First-principles data

## amorphous GeSiAsSe (atomic ratio Ge:Si:As:Se = 11:10:17:62)
r2SCAN meta-GGA results
remark: a learned potential made the glass
low-frequency dielectric constant: 7.594